## bare NiSi(010), in the setting Pnma, whose b is the shortest axis, surface Ni atom (bonded to 5 Si, and to Ta of the adsorbate; 0.2 Å below the adsorbate-free surface's top heavy atom) beside reacted TaCl5 (split into Cl3Ta (on Ni and Si) and 2 × Cl (on Si)), coverage 0.89 per nm²
r²SCAN ΔSCF on r²SCAN+rVV10 geometries results
remark: its lab check passed, but had no case like this; the thin slab distorts; the surface is metastable, as it has a lower form; other products may be lower
Ni 2p3/2 relative binding energy (substrate line set to zero): -0.13 eV
ΔBE_initial(Ni 2p3/2) vs. substrate peak: -0.15 eV
final-state contribution to the Ni 2p3/2 core-level shift relative to the substrate peak: 0.02 eV